* rock salt indium(III) arsenide (#225): rev-vdW-DF2 (remark: doubtful) DOS within ~0.4 eV of E$_F$ 0.564 states/eV per atom
* SnPdBaSi$_2$ (#107), Pd$_\text{Si}^{0}$, cell size N$_{atoms}$ = 25: r2SCAN meta-GGA DOS within ~0.4 eV of E$_F$ 0.359 states/eV per atom
* Mg$_8$Sb$_3$AsN$_2$ (#38): HSE06 hybrid DFT DOS within ~0.4 eV of E$_F$ 0.336 states/eV per atom
* RhMg$_2$Sr (#160), V$_\text{Rh}^{0}$, cell size N$_{atoms}$ = 32: r2SCAN meta-GGA DOS within ~0.4 eV of E$_F$ 0.505 states/eV per atom
* MnTiTe$_4$ (#164): HSE06 hybrid DFT DOS within ~0.4 eV of E$_F$ 0.350 states/eV per atom, spin polarization around the Fermi energy 56.94 %, maximum atom-resolved spin moment 3.983 Bohr magnetons
* Al$_2$Zn$_3$Ag$_3$ (#12), Al$_\text{Ag}^{0}$ (14-fold site), cell size N$_{atoms}$ = 32: r2SCAN+rVV10 DOS within ~0.4 eV of E$_F$ 0.224 states/eV per atom
* LaPt3Sn (P4mm), neutral La vacancy, 30-atom cell: mBEEF DOS within ~0.4 eV of E$_F$ 0.400 states/eV per atom
* Hf2Ge (I4/mcm), Mg substituting for Hf, 1 in 16: r2SCAN+SOC DOS within ~0.4 eV of E$_F$ 0.502 states/eV per atom